formula  symmetry  case  method  remark  result
gas-phase ion-pair formation e⁻ + InMe2Et → InMeEt⁺ + CH3⁻ + e⁻  -  -  B2GP-PLYP-D3(BJ)//ωB97X-D3(BJ)  not checked against measurements  Eth (thermochemical, 0 K) 8.35 eV
formation of Mo(NH)(OH)Cl* and O* from MoO(NH)(OH)Cl* on the Mo/N-terminated β-Mo2N(001) slab  -  -  rev-vdW-DF2  this method missed its lab check; the program warned about an electronic state  activation energy from the adsorbed reactant 1.61 eV
AlN  -  substitutional C impurity at the Al site, net charge -2, electron spin 1/2, roughly Cs local symmetry  DD-PBE0 on HSE06 geometries  this charge is never the stable one  total spin population on the Al atoms 0.09 electrons; total spin population on the C atoms 0.69 electrons; total spin population on the N atoms 0.21 electrons
Si(100)-(2×1) with two Cl per dimer, one on each dimer atom  -  Mo(CO)6 adsorbed, 1.18 nm² supercell, gas pressure 10 Pa  transition-state theory on optB88-vdW//r²SCAN+rVV10  not checked against measurements  lg θeq for molecular adsorption at 250 °C, with no reactions considered -9.2
a-InGaZnO4 (low density, 4.75 g/cc)  -  Zn atom (neighbours O at 1.96, 1.97, 1.98 and 2.01 Å; nearest metal Zn at 2.89 Å; 5.02 Å from the defect) at an O vacancy (charge +1; the missing O was bonded to 2 In and 1 Ga; nearest metals Ga at 1.9 Å, In at 2.0 Å, In at 2.5 Å, Ga at 3.3 Å and In at 3.7 Å)  LAK on r²SCAN geometries  not checked against measurements; a learned potential made the glass; the isotropic part lacks core polarization; this form is never the stable one in HSE06  Fermi contact term a_iso for ⁶⁷Zn 10.6 MHz; ⁶⁷Zn hyperfine tensor eigenvalue closest to zero 9.8 MHz; intermediate-magnitude principal value of the ⁶⁷Zn hyperfine tensor 9.9 MHz; largest-magnitude principal value of the ⁶⁷Zn hyperfine tensor 12.1 MHz
bare W(110)  -  reaction Hf(NMe2)4 → C8H23HfN4* + H* (by C-H scission; Hf(NMe2)4 = tetrakis(dimethylamido)hafnium) at a full inhibitor layer of pyrrole (bound by pyrrole → C4H4N* + ½ H2; 4.7 per nm²), 1.48 nm² cell  r²SCAN+rVV10  an unconfirmed saddle  Bader charge of the reacting W atom at the transition state 0.48 e; Bader charge of the reacting C atom at the transition state 0.45 e; Bader charge of the reacting H atom at the transition state -0.24 e
amorphous SiO2 with 4.1 OH per nm²  -  reaction Mo(CO)6 → Mo(CO)5* + CO at a full inhibitor layer of bis(dimethylamino)dimethylsilane (bound by SiMe2(NMe2)2 + H* → SiC4H12N* + C2H7N; 2.1 per nm²), 1.45 nm² cell, gas at 10 Pa  transition-state theory on rev-vdW-DF2//r²SCAN+rVV10  not checked against measurements; one patch of a glass that a learned potential made; the slab has a lower form; with estimated vibrations  base-10 logarithm of the per-site net rate in s⁻¹ at 150 °C, assuming no competing reactions -15.0; base-10 logarithm of the per-site net rate in s⁻¹ at 250 °C, assuming no competing reactions -12.1; base-10 logarithm of the per-site net rate in s⁻¹ at 350 °C, assuming no competing reactions -10.1
monoclinic (P21/c) ZrO2 with Al on 12.5% of the cation sites and compensating vacancies on 3.12% of the O sites, with the dopants filling adjacent cation planes in turn, normal to the polar phase's a axis  -  no applied stress or strain, modeled with a Zr28Al4O62 cell  r²SCAN+rVV10  -  cell angle beta 99.5 deg; volume per cation 34.15 Å³
gaseous AlMe2(dmae)⁺  -  doublet, cation of: (2-dimethylaminoethoxo)dimethylaluminium  ωB97X-D3(BJ)  -  maximum C-Al-N angle 119 deg; smallest carbon–aluminum–oxygen angle 101 deg; maximum C-Al-O angle 136 deg; N–Al–O interatomic angle 92 deg
amorphous In-Ga oxide (In:Ga = 3:1)  -  In atom (neighbours O at 2.05, 2.10, 2.11, 2.11 and 2.18 Å; nearest metal In at 3.20 Å; 2.25 Å from the defect) at an O vacancy (charge +2; the missing O was bonded to 1 In and 2 Ga; nearest metals Ga at 2.0 Å, Ga at 2.1 Å, In at 2.2 Å, Ga at 3.2 Å and In at 3.2 Å)  LAK on r²SCAN geometries  such values missed their lab check, which had only other elements; a learned potential made the glass  ¹¹⁵In quadrupolar coupling constant C_Q 180 MHz; EFG asymmetry parameter η 0.44
vacancy-compensated Sr-doped Pca2₁ HfO2, Sr on 3.12% of cation sites and vacancies on 1.56% of O sites  -  in-plane cell vectors of the polar phase's (111) plane scaled by -2% biaxial strain, own orientation of lowest energy, one special quasi-random Hf31SrO63 cell  r²SCAN  not checked against measurements  energy referenced to the polar Pca21 film 0.0 meV per formula unit
CH3CH2CH2CH/CoSi(100) with mixed Co/Si termination  -  -  rev-vdW-DF2  -  Bader charge on the adsorbate (net) -0.78 e; adsorption-induced work function change at a coverage of one adsorbate per 1.17 nm² -0.50 eV; highest harmonic vibrational frequency of the adsorbate 3016 cm-1
Ru(0001)/a-Al2O3/Ru(0001) sandwich structure  -  -  LAK  one small model of the interface  Bader electron transfer from oxide to electrode per interface area 0.04 per nm²
4H-SiC  -  interstitial Co, 4H polytype, charge 0, spin 1/2, about Cs symmetry, nucleus: C with 4 Si at 1.88 to 1.89 Å, 4.76 Å from the atom with the most spin, mean of 2 alike  PBEsol on HSE06 geometries  this charge is never the stable one  isotropic ¹³C hyperfine coupling constant 5.08 MHz; dipolar ¹³C hyperfine coupling constant T (A∥ = a_iso + 2T) 1.76 MHz; integrated spin magnetization in the atom's Voronoi volume 0.016 electrons
clean Ru(0001)  -  reaction Ta(NMe2)5 → C10H29N5Ta* + H* (by C-H scission; Ta(NMe2)5 = pentakis(dimethylamido)tantalum), 1.01 nm² supercell  r²SCAN+rVV10  -  Bader charge of the reacting Ru atom at the transition state 0.08 e; Bader charge of the reacting C atom at the transition state 0.19 e; Bader charge of the reacting H atom at the transition state -0.06 e
the reaction 5 AlH3(N(CH3)3)(g) + TiF4(g) → Al3Ti(s) + 2 AlHF2(g) + 5 N(CH3)3(g) + 13/2 H2(g)  -  -  RPBE//rev-vdW-DF2  this method missed its lab check, putting depositions too far uphill  reaction energy from total electronic energies -1.07 eV; ΔrG at 200 °C, pi = 1 bar for every gas -5.81 eV; ΔrG at 300 °C, pi = 1 bar for every gas -6.72 eV; ΔrG at 400 °C, pi = 1 bar for every gas -7.63 eV
oxidative attack of H2O2 on the Ge–Si bond of the Ge(OH)3–SiH3 cluster model of SiGe in water  -  stepwise oxidative pathway, 1 M etchant, 3 added explicit waters  LC-ωPBE-D3(BJ)/SMD//B3LYP-D4  this method missed its lab check  relative Gibbs energy of the pre-reactive complex (25 °C, separated reactants as zero) 21.3 kJ mol⁻¹; Gibbs activation energy ΔG‡ of TS1 measured from the separate reactants (2 H transfers with formation of the Si-O bond, 25 °C) 77.6 kJ mol⁻¹; ΔG for forming the first intermediate from the separated reactants at 25 °C, prior to bond cleavage 79.5 kJ mol⁻¹; relative Gibbs energy of TS2 (Ge-Si cleavage and H transfer, 25 °C, separated reactants = 0) 92.3 kJ mol⁻¹; ΔG of IM2 relative to isolated reactants at 25 °C (bond broken, vacated site empty) 22.6 kJ mol⁻¹; free energy of the third transition state (Si–O bond forming, hydrogen transfer) with respect to the isolated reactants at 25 °C 72.1 kJ mol⁻¹
SrTiO3 crystallized in a perovskite lattice  -  (110) film clamped to the lattice of SrVO3, space group Imm2, pseudocubic axes a ≤ b, single domain at 0 K and fixed strain  GGA-PBEsol  the same calculation in r2SCAN+rVV10 missed its lab check; functionals disagree over twofold along one direction; functionals disagree on whether it's polar; the cell is polar, so this may be a frozen ferroelectric's response; omits the quantum motion that keeps real SrTiO3 non-polar  lowest principal value of the static dielectric constant κ 129; intermediate principal value of the static permittivity tensor 336; largest principal static dielectric constant 483
orthorhombic Hf0.5Zr0.5O2(100) film on an amorphous SiO2 substrate  -  O atom (bonded to 1 Si at 1.61 Å, 1 Zr at 2.07 Å and 1 Hf at 2.46 Å; 0.5 Å from the defect's centre; 0.1 Å into the orthorhombic Hf0.5Zr0.5O2 from the interface) at an O vacancy (charge +2; 0.3 Å into the orthorhombic Hf0.5Zr0.5O2 from the interface) in a stack  PBEsol ΔSCF on HSE06 geometries  atoms' shifts narrowly missed their lab check; one small model of the interface; the alloy is an ordered stand-in; includes a wider rearrangement of the stack; atoms move off their sites; the defect has rebonded away from its first site  final-state relaxation contribution to the O 1s BE shift vs. the same atom with no defect 0.00 eV
the reaction SiBr2* → SiBr* + Br* on Si-terminated NbSi2(10-12)  -  -  rev-vdW-DF2  not checked against measurements  surface reaction energy ΔE, each adsorbate in its own cell -0.99 eV
amorphous Si3N4, surface groups: 4.3 NH2/nm² + 4.3 NH/nm²  -  reaction C6H4N3* + H* → benzotriazole at a full inhibitor layer of benzotriazole (bound by benzotriazole + NH2* → C6H4N3* + NH3; 3.4 per nm²), 1.16 nm² supercell  optB88-vdW//r²SCAN+rVV10  r2SCAN+rVV10 missed its lab check on layers' densities and losses; its edge-sharing tetrahedra may be unusually reactive; one patch of a glass that a learned potential made; the products lie above the transition state; the saddle may be that of another motion; the slab has a lower form  activation barrier 2.95 eV; largest step barrier relative to a minimum on the path 3.11 eV
a-HfO2 slab with 6.7 surface OH per nm²  -  N,N-dimethylaniline adsorbed, 1.19 nm² supercell  optB88-vdW//r²SCAN+rVV10  not checked against measurements; one patch of a glass that a learned potential made  molecular E_ads, negative for exothermic adsorption -1.25 eV
cubic Al  Fm-3m  single vacancy  RPBE + transition-state theory with r²SCAN vibrations  the same calculation in r2SCAN missed its lab check on diffusion in compounds, but not in pure metals  log10 of the defect diffusion coefficient in cm²/s at 300 °C -6.7
amorphous WO3 with 4.1 OH per nm² (a model of tungsten's native oxide), carrying the product of Mo(CO)6 → Mo(CO)5* + CO  -  reaction Mo(CO)5* + H2 → Mo(CO)4(H2)* + CO, 1.46 nm² supercell  r²SCAN+rVV10  not checked against measurements; one patch of a glass that a learned potential made; the precursor's own reaction is doubtful; the reference surface relaxed to a lower form  E(adsorbed products) − E(separated reactants) 0.76 eV; ΔE_rxn (separated reactants → separated products) 1.01 eV; by-product desorption energy 0.25 eV